First-principles data

Within HSE06@PBE, Ba3P4 (010) (space group #43) (18.3 Å slab) is found to have a valence band maximum below the vacuum level of 3.16 eV.
Within DFT (r2SCAN), an atomically thin sheet of Al2In3GaSe6 (remark: doubtful) is found to have a valence band maximum below the vacuum level of 6.22 eV.
The (110) surface of Al2PAs (space group Pmn21) (10.2 Å film) was studied in HSE06@PBE, where its valence band maximum below the vacuum level equals 5.93 eV.
Within RPBE+D3, the (11-20) surface of wurtzite GaP (space group P63mc) (15.3 Å film) is found to have a valence band maximum below the vacuum level of 5.25 eV. In the lab, GaP (F-43m) shows an ionisation energy of 6.05 eV.
Within PBE+D3(BJ), ZnHgTe2 (11-20) (space group #160) (4.5 Å slab) is found to have a valence band maximum below the vacuum level of 5.24 eV.
Within PBE+D3, ZnSiPAs (11-20) (space group #160) (7.8 Å slab) is found to have a valence band maximum below the vacuum level of 4.99 eV.
Within DFT (PBEsol), Ca2SnO4 (010) (space group #55) (4.8 Å slab) is found to have a valence band maximum below the vacuum level of 4.78 eV.
Within HSE06@PBE, Pb2Si3C5 (100) (space group #5) (11.2 Å slab) is found to have a valence band maximum below the vacuum level of 4.35 eV.
Within optB88-vdW, rock-salt KH (001) (5.6 Å slab) is found to have a valence band maximum below the vacuum level of 3.77 eV.
rutile GeO2 (100) (13.3 Å slab) was studied in DFT (PBEsol), where its valence band maximum below the vacuum level equals 8.29 eV.
The (11-20) surface of TlBiTe2 (space group R-3m) (9.0 Å film) was studied in HSE06@PBE, where its valence band maximum below the vacuum level equals 4.68 eV.
Within DFT (PBEsol), a (010) film of SnSiO4 (about 9 Å thick ({100} on the underlying tetragonal axes)) is found to have a valence band maximum below the vacuum level of 7.81 eV.
AlB2N3 (100) (space group #119) (8.1 Å slab) was studied in HSE06@PBE, where its valence band maximum below the vacuum level equals 6.38 eV.
Within PBE0@PBE, an atomically thin sheet of BiSbSe2Te (space group #12) (2 ML) is found to have a valence band maximum below the vacuum level of 5.77 eV.
Within PBE+D3, an atomically thin sheet of SiS2 (space group #14) (thickness 1 layer) is found to have a valence band maximum below the vacuum level of 6.51 eV.
The (010) surface of InGaAlP3 (space group Imm2) (6.0 Å film) was studied in DFT (PBE), where its valence band maximum below the vacuum level equals 5.33 eV.